Calculated properties

crystal  theory  reactant Ca-N distance to the leaving group [Å]  overall Wiberg-Mayer bond order between the leaving ligand and the rest of the complex  relaxed bond force constant k_relaxed for the bond that dissociates [N/m]  Bader charge of the leaving ligand in the reactant [e]  electronic dissociation energy to unrelaxed fragments [kJ/mol]
gas-phase reaction Ca(NH2)2 → Ca(NH2) + NH2  PBE0-D3(BJ)  2.156  0.44  178  -0.79  316
gas-phase reaction Ca(NMe2)2 → Ca(NMe2) + NMe2  PBE0-D3(BJ)  2.145  0.36  180  -0.77  257